Simulation summary

FeCoB2 (space group Amm2, #38); optB86b-vdW (remark: doubtful: it includes the strain energy of another functional's geometry); formation energy: -0.4 eV per atom